formula, symmetry, functional, remark, result
Bi2Ba3Se6, "R-3m, #166", LAK, -, directional harmonic mean hole mass ⟨1/m_h*⟩⁻¹ 0.623 m₀
TaLaCa2O6, "C2/m, #12", PBEsol, -, directional harmonic mean hole mass ⟨1/m_h*⟩⁻¹ 2.182 m₀; Voigt–Reuss–Hill shear modulus 52.30 GPa; VRH-averaged elastic modulus E 139.4 GPa; Poisson's ratio from the Hill-averaged bulk and shear moduli 0.332; polycrystalline longitudinal sound velocity 5.966 km s⁻¹
ordered In0.5Ga0.5S, "Pmn21, #31", PBEsol+D3(BJ), -, directional harmonic mean hole mass ⟨1/m_h*⟩⁻¹ 0.445 m₀
Cu2TlAlS4, I-4, r2SCAN, -, directional harmonic mean hole mass ⟨1/m_h*⟩⁻¹ 0.271 m₀; largest normal-mode wavenumber at the simulation cell's Brillouin-zone center 416.6 cm-1
SrCaZnTe3, Cmcm, r2SCAN, -, directional harmonic mean hole mass ⟨1/m_h*⟩⁻¹ 0.413 m₀; largest normal-mode wavenumber at the simulation cell's Brillouin-zone center 200.5 cm-1
Sn3Si5, P-43m, vdW-DF-cx, -, directional harmonic mean hole mass ⟨1/m_h*⟩⁻¹ 0.152 m₀; Voigt–Reuss–Hill shear modulus 39.75 GPa; VRH-averaged elastic modulus E 99.64 GPa; elastic tensor component C11 105.8 GPa; elastic tensor component C12 48.04 GPa
In2H2I3Br, "Fmm2, #42", r2SCAN, -, directional harmonic mean hole mass ⟨1/m_h*⟩⁻¹ 0.422 m₀
ordered WS1.5Te0.5, "Pm, #6", r2SCAN+D3(BJ), -, directional harmonic mean hole mass ⟨1/m_h*⟩⁻¹ 0.841 m₀
ordered HfSn0.5Ge0.5O4, "Cmm2, #35", r2SCAN, -, directional harmonic mean hole mass ⟨1/m_h*⟩⁻¹ 1.889 m₀
YInSc2N4, "P2/m, #10", r2SCAN, -, directional harmonic mean hole mass ⟨1/m_h*⟩⁻¹ 0.443 m₀
Cd2CaNa2Te4, "C2/m, #12", PBEsol, -, directional harmonic mean hole mass ⟨1/m_h*⟩⁻¹ 0.400 m₀
Al2SnSe, I-42d, LDA, doubtful, directional harmonic mean hole mass ⟨1/m_h*⟩⁻¹ 0.473 m₀
Pb2ScLiO6, "R3, #146", PBEsol, doubtful, directional harmonic mean hole mass ⟨1/m_h*⟩⁻¹ 2.487 m₀
ordered CoPSe0.25S0.75, "R3, #146", HLE16, -, directional harmonic mean hole mass ⟨1/m_h*⟩⁻¹ 0.428 m₀
Al2GaN2As, "P21, #4", LDA, doubtful, directional harmonic mean hole mass ⟨1/m_h*⟩⁻¹ 0.909 m₀
CaAsS3, "R-3, #148", SCAN, -, directional harmonic mean hole mass ⟨1/m_h*⟩⁻¹ 1.755 m₀